{"formula": "interstitial H near the a-Al2O3/a-InGaZn4O7 interface", "case": "z = 2.2 Å into a-InGaZn4O7 (z = 0 at interface 1), nearest bonded atoms 1 O at q = +1 and 2 Ga at q = -1", "xc": "HISS", "remark": "one site in one model; shallow levels aren't counted", "stable charge across the gap of amorphous InGaZn4O7 [e]": 1}
{"formula": "interstitial H near the a-HfO2/a-InGaZn4O7 interface", "case": "z = 5.8 Å into a-InGaZn4O7 (z = 0 at interface 1), nearest bonded atoms 1 O at q = +1 and 1 In at q = -1", "xc": "HISS", "remark": "one site in one model; shallow levels aren't counted", "stable charge across the gap of amorphous InGaZn4O7 [e]": 1}